{"formula": "monoclinic ZrO2", "sg": "P21/c", "case": "Al on Zr's site next to a vacancy of O, charge +2, spin 1/2, on the O site with 3 Zr at a mean 2.09 Å, about C1 symmetry, nucleus: Zr with 7 O at 2.04 to 2.30 Å, 4.35 Å from the atom with the most spin", "xc": "HSE06", "CQ(⁹¹Zr) [MHz]": -25.4, "nuclear quadrupole coupling asymmetry η": 0.34, "Voronoi atomic spin population ρ [electrons]": 0.004, "integrated s spin density inside the atomic PAW sphere [electrons]": 0.001, "l = 1 component of the spin population in the atom's PAW sphere [electrons]": 0.001, "d-orbital spin population in the atom's PAW sphere [electrons]": 0.002}
{"formula": "ordered Hf0.5Zr0.5O2", "sg": "No. 7", "case": "hydrogen–tungsten defect pair (H_i–W_Hf), polar orthorhombic phase, Hf and Zr in alternate (001) planes, charge -2, spin 1/2, about C1 symmetry, nucleus: Zr with 7 O at 2.03 to 2.35 Å, 3.76 Å from the atom with the most spin", "xc": "DD-PBE0 on HSE06 geometries", "remark": "not checked against measurements", "CQ(⁹¹Zr) [MHz]": 25.8}